According to WC, Li2HgGeS2Se2 (space group Fmm2) (ε_biax = +2% in the (001) plane) has a theoretical minimum vertical band gap of 1.093 eV.
According to DFT-HSE06, CaFeNiSi2 (space group C2) (remark: doubtful: it includes the strain energy of another functional's geometry) has a total energy with respect to the I-4m2-ordered phase of 16.57 meV/atom.
According to AM05, NaPbCoH6 (space group F-43m) has an atomic volume of 10.3 Å^3/atom.
At the mBEEF level, Pd6Se (space group R-3m) shows a ΔH_f of -0.02 eV atom⁻¹.
At the BEEF-vdW level, MgAgAlSe3 (space group Cc) shows a conduction-band effective mass of 0.17 m₀.
According to DFT-HSE06, thallium cobalt trichloride (space group P63/mmc) (up-down-up-down spin configuration) has a magnetization M of 0.00 μB/atom.
According to LDA+SOC, HfSn2PtSe8 (space group P3m1) (remark: doubtful: the gap is so narrow that the bands may be crossed or inverted) has a theoretical energy band gap of 0.04 eV.
At the DFT-PBEsol level, CaPd5AlGa (space group Cmmm) shows a ΔH_f of -0.73 eV atom⁻¹.
At the PET-OMAD-S (machine-learned potential) level, Pb4SbAsBr2 (space group I-4m2) (ε_biax = +4.5% in the (001) plane, all other strains zero) shows an E_strained − E_unstrained of 34.29 meV/atom and an average in-plane stress (tensile positive) of 3.468 GPa.
At the rev-vdW-DF2 level, ZrMo3S8 (space group Imm2) (ε_biax = +2% in the (010) plane) shows an atomic volume of 19.3 Å^3/atom.
At the DFT-r2SCAN level, Ba2SnOS3 (space group Immm) shows a bulk modulus K of 63 GPa.
According to DFT-PBEsol, LiBaSrO6At (space group F-43m) (remark: without LO-TO splitting) has an ω_max(Γ) of 670 cm^-1.
At the DFT-r2SCAN level, Pt5Ag3 (space group Amm2) shows a DOS within ~0.2 eV of E_F of 0.755 states/eV per atom.
At the DD-RSH-CAM level, C14H8S6 (space group P21/c) (3 GPa) shows a theoretical energy band gap of 1.98 eV.
According to DFT-r2SCAN, MgCu4P2 (space group R-3m) (+1% uniaxial strain along [11-20]) has a cell parameter along the c axis of 21.00 angstrom, a volumetric mass density of 5.910 g/cm3, a mean distance to the closest neighbouring atom of 2.388 angstrom, a shortest Mg–X distance (X in the first shell) of 2.811 angstrom, a maximum first-shell Mg–neighbour separation r_max of 3.012 angstrom and an average strain perpendicular to the loading direction of -0.394 %.
According to rev-vdW-DF2, elemental nitrogen (space group Immm) (1.5 GPa) (remark: doubtful) has a harmonic mean of the directional hole effective masses of 4.241 m₀.
According to DFT-r2SCAN, Co6Cu2FeNi (space group Amm2) (at the lattice parameters of Co6Pd2FeNi) has a theoretical energy band gap of 0.00 eV.
According to DFT-PBEsol, IrPtRh4Ni2Al8 (space group Imm2) has a DOS within ~0.4 eV of E_F of 0.456 states/eV per atom.
According to DFT-HSE06, MgY2HfO6 (space group R-3) has a theoretical energy band gap of 6.25 eV.
According to DFT-PBEsol, Rb2TeCl4Br2 (space group I4/mmm) ([110] axis strained by +1.6%, remaining dimensions unchanged) has a conduction-band effective mass of 0.48 m₀.
According to PBEsol+SOC, CoNi5 (space group P4/mmm) (ε_biax = +1.5% in the (001) plane) has a magnetization M of 0.78 μB/atom.
In experiments on Ti2AlC (P63/mmc), the band gap is 0 eV (MAX phase, a metal, no gap). At the DFT (LDA) level, Ti2AlC MAX phase shows a theoretical energy band gap of 0.00 eV.
According to DFT-PBEsol, La2Si2O7 (space group P21) has a Debye temperature (elastic) of 521.3 K.
At the DFT-HSE06 level, orthorhombic tridymite (SiO2) (space group C2221) (+2.4% biaxial strain in the (010) plane, other dimensions held) shows a mean distance to the closest neighbouring atom of 1.606 angstrom, a shortest Si–X distance (X in the first shell) of 1.604 angstrom and a maximum first-shell Si–neighbour separation r_max of 1.609 angstrom.
According to DFT-PBEsol, Ti4MoGeSi2 (space group Imm2) (-2.4% biaxial strain in the (001) plane) has a DOS within ~0.2 eV of E_F of 0.671 states/eV per atom, an E_strained − E_unstrained of 10.09 meV/atom and an average in-plane stress (tensile positive) of -4.580 GPa.
At the GFN1-xTB (tight binding) level, Ag8Ga (space group I4/mmm) shows an elastic stiffness constant C44 of 26.49 GPa, a ν (Hill average) of 0.418, a longitudinal wave speed c_L in a polycrystal of 3.613 km/s, a transverse acoustic velocity v_T in polycrystalline form of 1.352 km/s and a Debye temperature (elastic) of 172.2 K.
According to DFT-PBEsol, LiZrIrSn (space group P-43m) has a theoretical energy band gap of 0.00 eV.
As measured, Sr2SiO4 (phase not stated) has a formation enthalpy of -2302.9 kJ/mol (298 K). At the DFT-r2SCAN level, Sr2SiO4 (space group I4/mmm) shows a ΔH_f of -3.10 eV atom⁻¹.
At the DFT-HSE06 level, CaInBr3 (space group R3m) shows a ΔH_f of -1.64 eV atom⁻¹.
According to MS-B86bl, HfW4Si3C8 (space group P3m1) has a theoretical energy band gap of 0.00 eV.
At the PET-MAD-S 1.6+D3(BJ) (machine-learned potential) level, Mg4SeSTe2 (space group Aem2) shows a G_H of 15.96 GPa, a Young's modulus E in the Hill approximation of 42.79 GPa, a ν (Hill average) of 0.341, a longitudinal wave speed c_L in a polycrystal of 4.402 km/s, a transverse acoustic velocity v_T in polycrystalline form of 2.163 km/s and a Debye temperature (elastic) of 237.6 K.
At the DFT-PBEsol level, Sc4RuNi (space group I422) (4 GPa) shows a bulk modulus K of 111 GPa.